| crystal | space group | case | method | remark | E$_{surf}$ [J m⁻²] |
|---|---|---|---|---|---|
| orthorhombic VMo$_{4}$(010) slab | Fmmm, no. 69 | 8.9 Å slab | vdW-DF-cx | doubtful: it includes the strain energy of another functional's geometry | 3.4 |